Computed values

* LiNiMnO4 (space group P2/m): r2SCAN+U (remark: the magnetic order is undecided) highest magnetic moment on any atom 2.64 μB, magnetisation μ0M 0.68 T, energetic preference for ferromagnetism over the lowest-lying alternative ordering 0.0 meV per magnetic atom